First-principles data

compound, symmetry, case, functional, remark, substitutional energy [eV]
monoclinic HfZr₂GeO₈, Pm, "niobium dopant on a zirconium site (site 1 of 2), 1 in 4", r²SCAN, doubtful: it includes the strain energy of another functional's geometry, 3.18
SrCu2O3, Pmmn, "La substituting for Sr, 1 in 8", PET-OMAD-S (machine-learned potential), -, -0.01
monoclinic GeSi₂O₆, C2, "indium dopant on a germanium site, 1 in 4", LDA, -, 3.74
rhombohedral Ge₃Si₅, R3m, "arsenic dopant on a germanium site (site 3 of 3), 1 in 12", PET-MAD-S 1.6 (machine-learned potential), -, 0.20
4H-SiC, -, "boron dopant on a silicon site (site 1 of 2), 1 in 16", PBEsol, -, 2.40
hexagonal WMoTe₄, P-6m2, "scandium dopant on a molybdenum site, 1 in 4", r²SCAN+rVV10, -, -0.69
rhombohedral NaLiNb₂O₆, R3, "mercury dopant on a sodium site, 1 in 4", PBEsol, -, 4.59
face-centered cubic Cu, -, "substitutional cobalt, 1 in 27", SevenNet-0 (machine-learned potential), -, 0.73